DFT results

When an added boron atom in amorphous Ti₆₀Ni₄₀ (in one cell, at the highest saddle of the easiest endless path, with nearby atoms Ni 1.88, Ni 1.93, Ti 2.17, Ti 2.23, Ti 2.25, Ti 2.41 Å away) is calculated with r2SCAN (remark: a learned potential made the glass), the net Bader charge of the boron atom is -1.07 e, the approximate partial volume of B is 9.6 Å³, the change in net moment of the cell on inserting boron is -0.70 μ_B and the greatest distance moved by a host atom (one of the nickel atoms) is 0.69 Å. When B on Ru's site in amorphous Ru50Ti50 (mean over sites) is calculated with r2SCAN (remark: a learned potential made the glass), the net Bader charge of B is -0.96 e, the Bader atomic volume of B is 12.3 Å³, the B magmom is 0 μ_B and the NN distance around B is 2.27 Å. We ran r2SCAN on the B-La pair (B_Si–La_Hf) in Hf1 O4 Si1 [I4₁/amd] (charge 0, atom: B with 4 O at 1.38 to 1.58 Å, part of the defect) and found that its QTAIM atomic charge of B in the ground state is 2.38 e.